First-principles data

Compound & System & Theory & Remark & Mean ΔE_rxn from zero up to this coverage [eV] \\
\hline
initially clean Cu(111) after adsorption of 4.6 H atoms per nm² & reaction H(g) → H(surface), 0.66 nm² supercell & r2SCAN+rVV10 & this method missed its lab check & -2.70 \\
initially clean Al(111) after adsorption of 29.0 H atoms per nm² & reaction H(g) → H(surface), 0.83 nm² supercell & r2SCAN+rVV10 & this method missed its lab check; a rebuilt layer, which a real surface needn't reach & -2.29 \\
hydroxylated monoclinic HfO2(-111), with 2.3 terminal OH and 2.3 bridging OH per nm², after adsorbing 3.1 HCl per nm² & reaction HCl(g) → HCl(surface, split or whole), 1.31 nm² cell & RPA@PBEsol//r2SCAN+rVV10 & not checked against measurements; a rebuilt layer, which a real surface needn't reach & -1.59 \\
Si(100)-(2×1), with one OH and one H on each dimer, and every OH on the same side of the row, after replacing 2.5 OH per nm² by Cl & reaction OH(surface) + 1/2 Cl2(g) → Cl(surface) + 1/2 O2(g) + 1/2 H2(g), 1.18 nm² cell & HSE06//r2SCAN+rVV10 & r2SCAN+rVV10 missed its lab check on metals & 1.45 \\